DFT results

Compound & Space group & System & Theory & Remark & Thermoelectric power (TEP) at room temperature with doping of 1e+18 per cubic centimetre [uV/K] & Thermoelectric power (TEP) at room temperature with doping of 1e+19 per cubic centimetre [uV/K] & Thermoelectric power (TEP) at room temperature with doping of 1e+20 per cubic centimetre [uV/K] & Thermoelectric power (TEP) at room temperature with doping of 1e+21 per cubic centimetre [uV/K] \\
\hline
rhombohedral SrAl2O(BO3)2 & R-3c & holes & r2SCAN+SOC & The holes are so heavy that they may hop rather than move in bands, which the calculation assumes & 801 & 602 & 404 & 209 \\
monoclinic C4H5AgN2 & P21/c & CB electrons & HSE06+SOC & - & -668 & -470 & -275 & -92 \\
Tl2CdSnTe4 & I-42m & electrons & r2SCAN+SOC & The undoped crystal's own electrons and holes change the coefficient by 10 μV/K or more up to 10¹⁸ per cm³ at 600 K and up to 10¹⁹ at 900 K, and the second set's often at heavier doping and lower temperature too. Those values hang on the gap, and on giving electrons and holes the same relaxation time. r2SCAN usually makes a gap too narrow. HSE06 gives these bands a gap of 0.68 eV & -423 & -235 & -102 & -34 \\
tetragonal C16H24AgKN4O12 & I4/m & holes & r2SCAN+SOC & The holes are so heavy that they may hop rather than move in bands, which the calculation assumes & 682 & 483 & 284 & 77 \\